Simulation summary

At the r2SCAN level, cubic Cu₂CoSn (Fm3̄m) (P = 4 GPa) (remark: doubtful: the cells may be in different spin or electronic states, so their differences needn't come from the stated change) shows a density of states within about 0.2 eV of the Fermi level of 0.307 states/eV per atom, a mean Fermi velocity of 7.367 10⁵ m/s, a spin polarisation near the Fermi level of -21.54 % and a largest spin moment on one atom of 1.758 μB. At the PBEsol level, a sheet of MnBi₂Te₄ shows an electron affinity of 4.2 eV. At the PBE+D3(BJ) level, cubic silicon(IV) oxide (SiO₂) (Fd3̄m) (+3.6% [001] uniaxial strain) shows an energy relative to the unstrained cell of 5.722 meV/atom and a uniaxial stress, positive in tension of 3.120 GPa. At the PBEsol level, trigonal Ta₂VC₃ (P3̄m1) (-1.6% [0001] uniaxial strain) shows a density of states within about 0.2 eV of the Fermi level of 0.407 states/eV per atom.